- CrNi5 in Cmmm: r2SCAN real part of the dielectric function at 633 nm -12, Im(ε) at 633 nm 28
- La2Zn2Ge3 in #63: r2SCAN real part of the dielectric function at 633 nm 2.5, Im(ε) at 633 nm 19
- Ni2CuZn in I4/mmm: r2SCAN real part of the dielectric function at 633 nm -6.3, Im(ε) at 633 nm 18
- Pd3Pt2Cu6 in #166: r2SCAN real part of the dielectric function at 633 nm -12, Im(ε) at 633 nm 16
- LaGaSn2 in #123: r2SCAN real part of the dielectric function at 633 nm -19, Im(ε) at 633 nm 23
- Sr2CaCu9 in R-3m: r2SCAN real part of the dielectric function at 633 nm -9.0, Im(ε) at 633 nm 9.0
- Sc2ZrRh in #44: r2SCAN real part of the dielectric function at 633 nm -1.8, Im(ε) at 633 nm 18
- SrPtCuGe2 in #119: r2SCAN real part of the dielectric function at 633 nm -1.6, Im(ε) at 633 nm 9.2
- Cs2LiTlBi2 in Ibam: r2SCAN+rVV10 real part of the dielectric function at 633 nm 5.2, Im(ε) at 633 nm 8.6
- hcp Eu in #194: r2SCAN real part of the dielectric function at 633 nm -1.6, Im(ε) at 633 nm 14
- NiCu in #164: r2SCAN real part of the dielectric function at 633 nm -12, Im(ε) at 633 nm 20
- Mg2RuSn in #194: r2SCAN real part of the dielectric function at 633 nm -2.4, Im(ε) at 633 nm 10
- Sc2IrZn in #123: r2SCAN real part of the dielectric function at 633 nm -3.5, Im(ε) at 633 nm 16
- La6BiAs2S3 in #12: r2SCAN+rVV10 real part of the dielectric function at 633 nm 6.5, Im(ε) at 633 nm 3.6
- La2Mg3Ag4 in #64: r2SCAN real part of the dielectric function at 633 nm -14, Im(ε) at 633 nm 15
- La4ON3 in Pm-3m: r2SCAN real part of the dielectric function at 633 nm 4.3, Im(ε) at 633 nm 2.5
- HfRhCuSn in #216: r2SCAN real part of the dielectric function at 633 nm 4.6, Im(ε) at 633 nm 16
- AuZn12Ga6 in #148: r2SCAN real part of the dielectric function at 633 nm -24, Im(ε) at 633 nm 32
- La3Pd2In3 in #189: r2SCAN real part of the dielectric function at 633 nm -4.1, Im(ε) at 633 nm 15
- AgAuSn2Te4 in #10: r2SCAN+rVV10 real part of the dielectric function at 633 nm 7.2, Im(ε) at 633 nm 22
- ZnInGa in #216: r2SCAN real part of the dielectric function at 633 nm -39, Im(ε) at 633 nm 21
- Sr4Nb3MoO12 in #229: r2SCAN+U real part of the dielectric function at 633 nm 4.5, Im(ε) at 633 nm 0.28
- YPt4Au in #216: r2SCAN real part of the dielectric function at 633 nm 4.7, Im(ε) at 633 nm 18
- Ag4Au4Ga in I4/mmm: r2SCAN real part of the dielectric function at 633 nm -17, Im(ε) at 633 nm 6.2
- MgHf2Au2 in P4/mbm: r2SCAN real part of the dielectric function at 633 nm -3.6, Im(ε) at 633 nm 22
- La4CoCu in #11: r2SCAN real part of the dielectric function at 633 nm -7.2, Im(ε) at 633 nm 20
- Ni2BeSi2 in #164: r2SCAN real part of the dielectric function at 633 nm 5.9, Im(ε) at 633 nm 12
- Nb5Te4 in #87: r2SCAN real part of the dielectric function at 633 nm 3.9, Im(ε) at 633 nm 18
- Y2Rh4Ga3Ge in P-4m2: r2SCAN real part of the dielectric function at 633 nm -2.8, Im(ε) at 633 nm 15
- Sc2Co3Si4 in #64: r2SCAN real part of the dielectric function at 633 nm 2.1, Im(ε) at 633 nm 16
- Sr2InGa3 in #69: r2SCAN real part of the dielectric function at 633 nm -2.6, Im(ε) at 633 nm 17
- ThNiAs in #109: r2SCAN real part of the dielectric function at 633 nm 9.0, Im(ε) at 633 nm 17